Compound, Symmetry, Theory, Volume [Å³/atom]
Mg4S2SeTe, P-4m2, AM05, 26.7
Os4Al, I4/m, DFT-PBEsol, 13.9